Computed values

formula	symmetry	theory	total magnetic moment per atom [μB/atom]
Sc2Au2Sn	P4/mbm	r2SCAN	0.00
CaMgSi	P4/nmm, #129	rev-vdW-DF2	0.00
LiSi₂P₃	Imm2, #44	r2SCAN	0.00
RbAu₅	P6/mmm, #191	r2SCAN	0.00
Mg₃(BO₃)₂	R3̄c, #167	r2SCAN+rVV10	0.00
ThRu₃Si₂	P6/mmm, #191	r2SCAN	0.00
Ba₂MgSi	P4/mmm, #123	r2SCAN	0.00
scheelite-type BaMoO₄	-	r2SCAN	0.00
Cs2KAsF6	Fm-3m	r2SCAN+rVV10	0.00
ordered ZrSe₁.₅S₀.₅	R3̄m, #166	r2SCAN	0.00
NaGeCl₃	R3c, #161	r2SCAN	0.00
MgAuAl	F4̄3m, #216	PBE	0.00
NaCaCuO2	I4mm	LAK	0.00
Th₃P₄	I4̄3d, #220	HSE06	0.00
Li₄Mg₂Pt₃Ge₃	P3m1, #156	r2SCAN	0.00
RhBe2	Fd-3m	r2SCAN	0.00
PbI₂	P4₂/nmc, #137	rev-vdW-DF2	0.00
Al₂(CN₂)I₄	C2/m, #12	r2SCAN+D4	0.00
MgAlGe	P4/nmm	PBEsol	0.00
Ba₃HfO₅	P4/mmm, #123	r2SCAN+rVV10	0.00
Cd₃ZrSe₂Cl₆	P2, #3	HSE06+D3	0.00
AgZn₂InTe₄	I4̄2m, #121	r2SCAN+rVV10	0.00
LaCd₂Zn₂	I4/mmm, #139	r2SCAN	0.00
CuAu-type NaBi	-	vdW-DF-cx	0.00
BaPb₃Se₄	Pm3̄m, #221	r2SCAN+rVV10	0.00
In₄SnSe₄	Pa3̄, #205	r2SCAN+rVV10	0.00
C₃H	P6₃/mcm, #193	r2SCAN	0.00
ThSnAs	P4/nmm, #129	r2SCAN	0.00
NaY₂AgS₄	P2/m, #10	r2SCAN	0.00
Ba₂SeCl₂	P4̄m2, #115	r2SCAN+rVV10	0.00
RbYHg₄	P6/mmm, #191	r2SCAN	0.00
MgPd2Al2	P-3m1	r2SCAN	0.00